Computed values

Q: What does a learned potential, harmonic, on a structure that the potential relaxed and DFT didn't give for La2SeS2 (Pnma)?
A: The lowest optical phonon at Γ (negative if imaginary) by a learned potential is 47 cm⁻¹, the highest phonon at Γ without the LO shift by a learned potential is 302 cm⁻¹, the lowest phonon among the waves that double the cell (negative if imaginary) by a learned potential is 25 cm⁻¹, the most imaginary phonon (negative, or 0 if there is none) by a learned potential is 0 cm⁻¹, the top of the phonon spectrum by a learned potential is 306 cm⁻¹ and the mean phonon frequency by a learned potential is 159 cm⁻¹.

Task: estimate the r2SCAN+rVV10 result for Ba2GdCl7 (P21/c).
Answer: volume 28 Å³ per atom

Q: What does r2SCAN meta-GGA give for perovskite cerium tantalum nitride (Pnma)?
A: The density is 9.54 g/cm³ and the cohesive energy is 6.80 eV/atom.

Q: What does r2SCAN meta-GGA give for AlMgLaTe4 (I222)?
A: The theoretical least direct gap is 1.69 eV.

Task: estimate the r2SCAN meta-GGA result for W2Rb3Br9 (R3m).
Answer: net magnetic moment 0.0 μB per atom

Q: What does r2SCAN+rVV10 give for Ni5SiSe2 (I4/mmm)?
A: The density is 7.16 g/cm³, the energy above competing phases is -23 meV/atom, the cohesive energy is 4.77 eV/atom and the states at Fermi level is 0.50 per eV per atom.

Task: estimate the r2SCAN meta-GGA result for α-CrSr2O4 (I4/mmm).
Answer: largest atomic moment 1.59 μB, magnetisation 0.00 T, size of the spin polarisation at Fermi level 0.0 % and lead of parallel spins over the best other order -15 meV per magnetic atom

Q: What does PBE0 give for scheelite-type barium tungstate (I4_1/a)?
A: The theoretical band gap is 7.2 eV.